At the PBE+D4 level, wurtzite boron nitride (+2.4% biaxial strain parallel to (0001), zero out-of-plane strain) shows a strain energy per atom of 21.41 meV atom⁻¹ and a mean in-plane stress (negative in compression) of 23.39 GPa.